Within DFT-r2SCAN, substitutional Pt on the Pd site in TaPd (P4/nmm) (1/16 substitution) is found to have a ΔE_sub of -0.7 eV. Substitutional N on the O site (next to 1 Mg, 2 Sn and 1 Zn) in MgZn3Sn2O8 (C2/m) (1/16 substitution) was studied in DFT-r2SCAN, where its ΔE_sub equals 5.0 eV. Within rVV10, substitutional Fe on the Tc site in alpha-technetium(III) chloride (1/6 substitution) is found to have a ΔE_sub of 1.2 eV. Substitutional Rb on the Ba site in Ba2CuN2 (I4/mmm) (1/10 substitution) was studied in SCAN+rVV10 (remark: doubtful: it includes the strain energy of another functional's geometry), where its ΔE_sub equals 2.4 eV.